Calculated properties

Crystal  Method  Remark  Segregation energy relative to the most stable site in bulk Rh (negative = favourable) [eV]
GB diffusion of Ga in the Σ5 (210)[001] symmetric tilt GB of fcc Rh  PBEsol  the same calculation in r2SCAN missed its lab check  -0.52